When B20 AuBe (001) (9.3 Å film) is calculated with PBEsol+D3(BJ) (remark: doubtful), the electronic density of states near the Fermi level (within about 0.2 eV) is 0.250 states/eV per atom. We ran DFT-LDA on PdNiGeSi (P2₁/m, No. 11) and found that its electronic density of states near the Fermi level (within about 0.2 eV) is 0.342 states/eV per atom. We ran GGA-PBEsol on SrCaN (P2/m, No. 10) and found that its electronic density of states near the Fermi level (within about 0.2 eV) is 0.316 states/eV per atom. We ran r²SCAN on ScRuGe (P-62m) and found that its electronic density of states near the Fermi level (within about 0.2 eV) is 0.248 states/eV per atom. When the (100) surface of PtPdSi (C2/m) (6.5 Å film) is calculated with optB88-vdW, the electronic density of states near the Fermi level (within about 0.2 eV) is 0.271 states/eV per atom. We ran DFT-LDA on the (101) surface of L10 CoPt (P4/mmm) (10.9 Å film) and found that its electronic density of states near the Fermi level (within about 0.2 eV) is 1.264 states/eV per atom, its spin polarisation near the Fermi level is -66.92 % and its maximum spin magnetic moment on a single atom is 1.989 μ_B. When the (11-20) surface of NiAgIn3 (P3m1) (9.3 Å film) is calculated with GGA-PBE (remark: doubtful), the electronic density of states near the Fermi level (within about 0.2 eV) is 0.476 states/eV per atom. We ran GGA-PBE on Nb₅CN₄ (001) (I4/m, No. 87) (8.8 Å film) and found that its electronic density of states near the Fermi level (within about 0.2 eV) is 0.497 states/eV per atom. We ran GGA-PBE on RuCoSi₂ (P2₁, No. 4) and found that its electronic density of states near the Fermi level (within about 0.2 eV) is 0.468 states/eV per atom, its spin polarisation near the Fermi level is -16.90 % and its maximum spin magnetic moment on a single atom is 0.688 μ_B. We ran GGA-PBEsol on LiTlGe (P63mc) and found that its electronic density of states near the Fermi level (within about 0.2 eV) is 0.177 states/eV per atom, its modulus of rigidity (Hill average) is 19.96 GPa, its polycrystalline Young's modulus (Hill) is 51.86 GPa, its elastic modulus C11 is 75.55 GPa, its elastic modulus C12 is 41.83 GPa and its elastic modulus C13 is 19.54 GPa. We ran r²SCAN on L10 CoNi (110) (8.6 Å film) and found that its electronic density of states near the Fermi level (within about 0.2 eV) is 0.823 states/eV per atom, its spin polarisation near the Fermi level is -68.97 % and its maximum spin magnetic moment on a single atom is 2.090 μ_B. When Ta₂NbTe₆ (010) (C2/m, No. 12) (7.2 Å film) is calculated with GGA-PBEsol, the electronic density of states near the Fermi level (within about 0.2 eV) is 0.553 states/eV per atom. When NiFe (R3̄m, No. 166) is calculated with GGA-PBEsol, the electronic density of states near the Fermi level (within about 0.2 eV) is 0.916 states/eV per atom, the mean Fermi velocity ⟨v_F⟩ is 3.409 10⁵ m/s, the spin polarisation near the Fermi level is -61.14 % and the maximum spin magnetic moment on a single atom is 2.533 μ_B. Measurements on Fe0.5Ni0.5 (alloy, Fm-3m) find an ordered moment of 2.54 μB (single crystal, for Fe, 300 K, disordered, neutron scattering). When a (100) slab of manganese aluminum germanide (MnAlGe) (about 10 Å thick, with Fe for the outermost Mn) is calculated with r²SCAN, the electronic density of states near the Fermi level (within about 0.2 eV) is 0.415 states/eV per atom, the spin polarisation near the Fermi level is -25.05 % and the maximum spin magnetic moment on a single atom is 2.881 μ_B. We ran vdW-DF-cx on ordered NiGe₀.₅Si₀.₅ (110) (Pmm2, No. 25) (9.1 Å film) and found that its electronic density of states near the Fermi level (within about 0.2 eV) is 0.283 states/eV per atom. When VZn3 (Pm-3m) is calculated with LDA (VWN), the electronic density of states near the Fermi level (within about 0.2 eV) is 0.473 states/eV per atom and the mean Fermi velocity ⟨v_F⟩ is 3.734 10⁵ m/s. When the (100) surface of RuPb2 (P42/mnm) (13.5 Å film) is calculated with r2SCAN+SOC (remark: doubtful), the electronic density of states near the Fermi level (within about 0.2 eV) is 0.395 states/eV per atom. We ran vdW-DF-C09 on MnP-type nickel monosilicide (100) (Pnma, No. 62) (10.4 Å film) and found that its electronic density of states near the Fermi level (within about 0.2 eV) is 0.391 states/eV per atom. We ran GGA-PBE on SnSi₂ (110) (I4₁/amd, No. 141) (8.7 Å film) and found that its electronic density of states near the Fermi level (within about 0.2 eV) is 0.512 states/eV per atom. We ran optB88-vdW on AuTl₂ (101) (I4/mcm, No. 140) (6.8 Å film) (remark: doubtful) and found that its electronic density of states near the Fermi level (within about 0.2 eV) is 0.483 states/eV per atom. We ran GGA-PBEsol on δ-tungsten mononitride (112̄0) (8.5 Å film) and found that its electronic density of states near the Fermi level (within about 0.2 eV) is 0.530 states/eV per atom. We ran GGA-PBEsol on a (100) slab of PdNiInSb (about 7 Å thick (on the ordered crystal's own axes), with Sn for the outermost In) and found that its electronic density of states near the Fermi level (within about 0.2 eV) is 0.469 states/eV per atom. When tetragonal Heusler FeRh₂Sb is calculated with GGA-PBE, the electronic density of states near the Fermi level (within about 0.2 eV) is 0.733 states/eV per atom, the mean Fermi velocity ⟨v_F⟩ is 3.191 10⁵ m/s, the spin polarisation near the Fermi level is -50.29 % and the maximum spin magnetic moment on a single atom is 2.901 μ_B. When ZrSe3 (P21/m) is calculated with PBE+D3(BJ), the electronic density of states near the Fermi level (within about 0.2 eV) is 0.097 states/eV per atom.